Simulation summary

* orthorhombic ZnCu2SrSe3 (#62): DFT-r2SCAN mean atomic volume 21.6 Å3/atom
* rhombohedral Re4Ta3Ti (#166): DFT-r2SCAN mean atomic volume 15.9 Å3/atom
* tetragonal SnRa2O4 (#139): DFT-HSE06 heat of formation -2.27 eV per atom
* orthorhombic CdSnN2 (cadmium tin nitride) (#33): DFT-HSE06 heat of formation 0.24 eV per atom